DFT results

compound & space group & case & functional & remark & result \\
\hline
Ge5Sn3 & P3m1 & - & PET-OMat-S (machine-learned potential) & - & formation energy 0.0 eV/atom \\
Cl3Sc & R-3 & +3% biaxial strain in the (0001) plane & r²SCAN+rVV10 & without LO-TO splitting & highest zone-center phonon 341 cm-1 \\